r2SCAN+D3 predicts that (S2IF2)(BF4) in #1 has a net magnetic moment μ of 0.00 μ_B/atom.
DFT-r2SCAN gives NaCuC2 in #123 a net magnetic moment μ of 0.00 μ_B/atom.
r2SCAN+U predicts that Rb2GaTiCl6 in #12 has a net magnetic moment μ of 0.10 μ_B/atom.
r2SCAN+rVV10 gives CaZnSn in P63mc a net magnetic moment μ of 0.00 μ_B/atom.
DFT-r2SCAN predicts that Y2Mn2AsPO2 in #99 has a net magnetic moment μ of 0.00 μ_B/atom.
DFT-r2SCAN predicts that Cs2Cu3CdSe4 in P42/mcm has a net magnetic moment μ of 0.00 μ_B/atom.
DFT-HSE06 predicts that Rb2Li2SnO4 in #2 has a net magnetic moment μ of 0.00 μ_B/atom.
DFT-r2SCAN gives ZrVSi in P4/nmm a net magnetic moment μ of 0.00 μ_B/atom.
DFT-r2SCAN gives MgTa2S4 in C2/m a net magnetic moment μ of 0.00 μ_B/atom.
r2SCAN+rVV10 gives NaGaSe2S2 in #1 a net magnetic moment μ of 0.00 μ_B/atom.
DFT-PBE gives CeNiSn in #62 a net magnetic moment μ of 0.00 μ_B/atom.
r2SCAN+rVV10 predicts that ordered KMg0.5Cd1.5Bi2 in #115 has a net magnetic moment μ of 0.00 μ_B/atom.
r2SCAN+rVV10 gives Na4Cu3Cr6S12 in P1 a net magnetic moment μ of 0.76 μ_B/atom.
DFT-r2SCAN gives LiYTe2 in #227 a net magnetic moment μ of 0.00 μ_B/atom.
HSEsol predicts that Ag2ZnI4 in #121 has a net magnetic moment μ of 0.00 μ_B/atom.
DFT-r2SCAN predicts that CsNi3Sn4Ge in #191 has a net magnetic moment μ of 0.00 μ_B/atom.
r2SCANh predicts that SrCa2Ti2O7 in #139 has a net magnetic moment μ of 0.00 μ_B/atom.
r2SCAN+U+rVV10 gives NbVCl4 in #13 a net magnetic moment μ of 0.00 μ_B/atom.
DFT-HSE06 predicts that Ca2PbIrO6 in P21 has a net magnetic moment μ of 0.00 μ_B/atom.
DFT-PBE gives KOH in #87 a net magnetic moment μ of 0.00 μ_B/atom.
DFT-HSE06 predicts that Cs2Zn3S4 in P2/c has a net magnetic moment μ of 0.00 μ_B/atom.
HSEsol predicts that Li3NbSeS3 in #217 has a net magnetic moment μ of 0.00 μ_B/atom.
DFT-r2SCAN predicts that RbAl(SO4)2 in #164 has a net magnetic moment μ of 0.00 μ_B/atom.
r2SCANh predicts that ZnGa2GeN4 in #82 has a net magnetic moment μ of 0.00 μ_B/atom.
DFT-r2SCAN gives LuPdB in #194 a net magnetic moment μ of 0.08 μ_B/atom.
DFT-r2SCAN gives BaFe2Se2S2 in #8 a net magnetic moment μ of 0.00 μ_B/atom.
DFT-r2SCAN gives Fe5N in #87 a net magnetic moment μ of 2.24 μ_B/atom.
r2SCAN+rVV10 gives Cs3Sb7 in #160 a net magnetic moment μ of 0.00 μ_B/atom.
r2SCAN+U predicts that Mn2Cr(PO4)2 in #14 has a net magnetic moment μ of 0.00 μ_B/atom.
DFT-r2SCAN gives LiCrSe2 in P63mc a net magnetic moment μ of 0.75 μ_B/atom.
DFT-PBE gives Ni3Ta2S8 in #12 a net magnetic moment μ of 0.00 μ_B/atom.
DFT-r2SCAN gives ZrNi2Cu in #63 a net magnetic moment μ of 0.00 μ_B/atom.